Calculated properties

compound  space group  system  functional  remark  result
HfZrO4  Pc  N on O's site next to Si on Hf's site, an ordered alloy, in its lowest form at each charge  HSE06  the supercell may bias an open shell's anisotropy; not checked against measurements  shift of the defect formation energy on +1.5% hydrostatic volume change, q = +2, Fermi level pinned at the valence band maximum -74 meV; formation enthalpy change of the defect in charge state +2 with -2% equibiaxial strain in the (001) plane, Fermi energy at the valence-band edge 83 meV; formation enthalpy change of the defect in charge state +2 with +2% equibiaxial strain in the (001) plane, Fermi energy at the valence-band edge -262 meV; formation energy relative to the unstrained crystal at +1% strain under [100] uniaxial stress, charge +2, Fermi energy at the valence band edge -114 meV
isolated system of one neutral iron atom and one neutral osmium atom  -  lowest potential curve found, separated-atom asymptote set to zero  scalar-relativistic r2SCAN  not checked against measurements  E_int at R = 0.7 Å 706.5 eV; E_int at R = 0.8 Å 393.2 eV; E_int at R = 0.9 Å 225.5 eV
Mo(HI)(NH) adsorbed on Mo/N-terminated β-Mo2N(001)  -  -  rev-vdW-DF2  this method missed its lab check  formation energy ΔE_f with respect to solid molybdenum and gaseous HI, NH3 and H2 0.11 eV
interstitial O in amorphous InGaZnO4 (cooled at 3 K/ps)  -  at a site where it rests at charge 0 as a peroxide ion, with O bonded to Zn at 1.97 Å, Ga at 2.11 Å, In at 2.29 Å, and O bonded to Zn at 2.08 Å, Zn at 2.14 Å  r2SCAN  a learned potential made the glass; not checked against measurements, and a related check on crystals missed; a single hole may be bound too weakly; one site in one model; includes a lasting rearrangement of the glass  (0/−1) charge transition level below the CBM 0.85 eV; (0/−1) charge transition level above the VBM 0.63 eV
9R Li  -  single-crystalline, (0001) top surface, I ∥ [11-20], specularity parameter p = 0 at all surfaces  r2SCAN + a Boltzmann size-effect model  -  resistivity at 295 K for a film thickness of 5 nm 19.9 μΩ cm; resistivity at 295 K for a film thickness of 10 nm 14.8 μΩ cm; resistivity at 295 K for a film thickness of 20 nm 12.0 μΩ cm
asymmetric 33.6° grain boundary (-2 -13 5)/(-3 -3 2) (Σ33) in fcc Ag  -  -  LAK + Landauer transport  the same calculation in r2SCAN missed its lab check  ASR (area-specific resistance) 0.177 fΩ m²; mean reflection coefficient for electrons arriving from the (-2 -13 5) grain 13.8 %; mean reflection coefficient for electrons arriving from the (-3 -3 2) grain 13.2 %; Landauer G/A 0.7591 ×10¹⁵ S/m²
gas-phase dissociative electron attachment e⁻ + Ni(MeCp)H → Ni(MeCp) + H⁻  -  -  B2GP-PLYP-D3(BJ)//ωB97X-D3(BJ)  not checked against measurements  thermodynamic threshold energy at 0 K 1.75 eV
layered hexagonal (held flat) Al0.75Sc0.25N with Y on 12.5% of the cation sites  -  stress-free, one quasi-random Al30Sc12Y6N48 cell  r2SCAN+rVV10  not checked against measurements  energy relative to the wurtzite-type (B4) structure 115.3 meV per formula unit
α-quartz SiO2  No. 154  magnesium replacing silicon next to an interstitial hydrogen atom, 0 charge state, S = 1/2, symmetry close to C1  DD-PBE0 on HSE06 geometries  -  total net spin on hydrogen atoms 0.00 electrons; total net spin on magnesium atoms -0.01 electrons; total net spin on oxygen atoms 1.02 electrons; total net spin on silicon atoms 0.00 electrons
the reaction Rh(acac)(cod)(g) → Rh(s) + CH2CO(g) + 5 C2H2(g) + CO(g) + 7/2 H2(g)  -  acac: acetylacetonate, cod: 1,5-cyclooctadiene  ωB97M(2) with measured sublimation enthalpies  the same calculation in ωB97M-V missed its lab check  ΔH_rxn(298 K) 13.61 eV
Σ51 (551)[1-10] symmetric tilt grain boundary in rock-salt MgO  -  -  r2SCAN  not checked against measurements; a lower structure may exist  work of separation (W_sep) 2.25 J m⁻²
isolated system of one neutral molybdenum atom and one neutral rhodium atom  -  lowest potential curve found, separated-atom asymptote set to zero  scalar-relativistic PBE0  not checked against measurements  E_int at R = 0.7 Å 915.5 eV; E_int at R = 0.8 Å 534.1 eV; E_int at R = 0.9 Å 311.5 eV; E_int at R = 1 Å 184.8 eV; E_int at R = 1.1 Å 110.5 eV; E_int at R = 1.2 Å 65.71 eV
gaseous Cd(OtBu)2  -  -  PBE0-D3(BJ)  -  total dipole moment 1.50 D; highest occupied molecular orbital (HOMO) energy -7.11 eV; calculated H-L gap 6.03 eV; ZPVE 655.2 kJ/mol; S⦵(298 K) 518 J/(mol K); calculated harmonic wavenumber of the strongest IR absorption band 1217 1/cm
gaseous (hexafluoroacetylacetonato)(vinyltrimethylsilane)copper (Cu(hfac)(vtms))  -  O atom (bonded to C and Cu; one of 2 alike), free gas-phase molecule  r2SCAN on r2SCAN+rVV10 geometries  -  O Bader charge (ground state) -1.16 e; Bader charge on O in the core-hole state, including the charge of the hole -0.70 e
Al0.67Sc0.33N in the flat-layer P6_3/mmc-type hexagonal structure (planarity imposed), 16.7% of cation sites occupied by La  -  in-plane cell vectors of the wurtzite phase's (0001) plane scaled by -1% biaxial strain, one special quasi-random Al24Sc16La8N48 cell  r2SCAN+rVV10  not checked against measurements  lattice parameter a 3.383 Å; lattice parameter c 4.919 Å
amorphous Ga-Zn oxide (Ga:Zn = 1:1)  -  Zn atom (bonded to 5 O; 3.44 Å from the defect) at interstitial H (charge -1; as H on metal; nearest metals Zn at 1.6 Å, Ga at 2.6 Å, Zn at 2.6 Å, Zn at 3.0 Å and Ga at 3.1 Å)  HSE06 on r2SCAN geometries  such values missed their lab check; a learned potential made the glass; usually not the lowest form at this charge  ⁶⁷Zn NQCC (C_Q) 16.9 MHz